DFT results

cubic perovskite MgAgF3 (space group Pm-3m); WC (remark: doubtful); hole eff. mass (directional harmonic avg.): 2.929 m₀
MgCdZn2Te4 (space group No. 156), 1/1 superlattice; PBE+D3(BJ); hole eff. mass (directional harmonic avg.): 0.267 m₀
CaBrCl (calcium bromide chloride) (space group No. 18), 2/2 superlattice; LDA; hole eff. mass (directional harmonic avg.): 1.083 m₀
ScAlB2N4 (space group No. 156), 1/1 superlattice; r2SCAN; hole eff. mass (directional harmonic avg.): 0.821 m₀
chalcopyrite zinc germanium phosphide (space group No. 122); PBEsol; hole eff. mass (directional harmonic avg.): 0.184 m₀; vs expt.: hole mass 0.5 m_e (260 to 430 K, transport)
AlSb (aluminum antimonide); RPBE+D3(BJ); hole eff. mass (directional harmonic avg.): 0.169 m₀; vs expt.: hole mass 0.4 m_e
RbNaLi2Se4 (space group No. 187), 1/1 superlattice; PBE; hole eff. mass (directional harmonic avg.): 0.846 m₀
HfZrSn2S6Se2 (space group P3m1), 1 + 1 superlattice; PBE+D3(BJ); hole eff. mass (directional harmonic avg.): 0.310 m₀